DFT results

Mg3Pd3SnSb2 (I-4m2)
functional: r2SCAN
transparency bandwidth above the lowest plasmon energy: 0.00 eV
hyperbolic window width ΔE: 0.00 eV
C*ab: 49
color coordinate L*: 74
a* value: 29
b* (yellowness/blueness): 40

WI2F6 (Cmmm)
functional: r2SCAN
transparency bandwidth above the lowest plasmon energy: 2.15 eV
hyperbolic window width ΔE: 3.36 eV
C*ab: 2
color coordinate L*: 65
a* value: 1
b* (yellowness/blueness): 1

KOs2O6 (P-1)
functional: r2SCAN
transparency bandwidth above the lowest plasmon energy: 0.00 eV
hyperbolic window width ΔE: 0.00 eV
C*ab: 23
color coordinate L*: 61
a* value: 17
b* (yellowness/blueness): 15

Mg3Pt3SnSb2 (Imm2)
functional: r2SCAN
transparency bandwidth above the lowest plasmon energy: 0.00 eV
hyperbolic window width ΔE: 0.00 eV
C*ab: 48
color coordinate L*: 76
a* value: 18
b* (yellowness/blueness): 45

LiSrBiTe (P4/nmm)
functional: r²SCAN+rVV10
transparency bandwidth above the lowest plasmon energy: 0.21 eV
hyperbolic window width ΔE: 1.75 eV
C*ab: 33
color coordinate L*: 58
a* value: 30
b* (yellowness/blueness): 12

rock-salt SnSb (Fm-3m)
functional: r²SCAN+rVV10
transparency bandwidth above the lowest plasmon energy: 0.00 eV
hyperbolic window width ΔE: 0.00 eV
C*ab: 1
color coordinate L*: 93
a* value: 0.00
b* (yellowness/blueness): -1

Y4Se5 (I4/m)
functional: r2SCAN
transparency bandwidth above the lowest plasmon energy: 0.66 eV
hyperbolic window width ΔE: 0.00 eV
C*ab: 22
color coordinate L*: 36
a* value: 1
b* (yellowness/blueness): -22

CaPt3B2 (P6/mmm)
functional: r2SCAN
transparency bandwidth above the lowest plasmon energy: 0.00 eV
hyperbolic window width ΔE: 0.00 eV
C*ab: 3
color coordinate L*: 81
a* value: 3
b* (yellowness/blueness): 2

SrAgI (P-3m1)
functional: r²SCAN+rVV10
transparency bandwidth above the lowest plasmon energy: 0.00 eV
hyperbolic window width ΔE: 0.29 eV
C*ab: 32
color coordinate L*: 64
a* value: 1
b* (yellowness/blueness): 32

Cu3MgS8 (R-3)
functional: r2SCAN
transparency bandwidth above the lowest plasmon energy: 0.00 eV
hyperbolic window width ΔE: 0.00 eV
C*ab: 21
color coordinate L*: 45
a* value: -6
b* (yellowness/blueness): -20

CaHf2SeS3 (Pm)
functional: r2SCAN
transparency bandwidth above the lowest plasmon energy: 0.10 eV
hyperbolic window width ΔE: 1.02 eV
C*ab: 24
color coordinate L*: 48
a* value: 5
b* (yellowness/blueness): -23

Li2Mg4Hf9N14 (P-3m1)
functional: r²SCAN+rVV10
transparency bandwidth above the lowest plasmon energy: 0.95 eV
hyperbolic window width ΔE: 0.25 eV
C*ab: 36
color coordinate L*: 48
a* value: 36
b* (yellowness/blueness): 1

LiCu2Ge (Fm-3m)
functional: r2SCAN
transparency bandwidth above the lowest plasmon energy: 0.09 eV
hyperbolic window width ΔE: 0.00 eV
C*ab: 52
color coordinate L*: 59
a* value: 49
b* (yellowness/blueness): -17

KAlGe (P4/nmm)
functional: r²SCAN+rVV10
transparency bandwidth above the lowest plasmon energy: 0.14 eV
hyperbolic window width ΔE: 0.30 eV
C*ab: 10
color coordinate L*: 70
a* value: 0.00
b* (yellowness/blueness): -10

IrOBr2 (Immm)
functional: r2SCAN
transparency bandwidth above the lowest plasmon energy: 0.00 eV
hyperbolic window width ΔE: 1.67 eV
C*ab: 11
color coordinate L*: 73
a* value: -4
b* (yellowness/blueness): 10

CaAc2Te7 (Pmmn)
functional: r²SCAN+rVV10
transparency bandwidth above the lowest plasmon energy: 0.00 eV
hyperbolic window width ΔE: 1.96 eV
C*ab: 42
color coordinate L*: 71
a* value: 16
b* (yellowness/blueness): 39